Calculated properties

alpha-Dy by DFT-PBEsol (remark: 4f moments left out) → spin magnetic moment of Dy 0.00 Bohr magnetons; vs experiment: ordered moment = 9.5 μB (for Dy, same in ferromagnetic and helical states, neutron diffraction)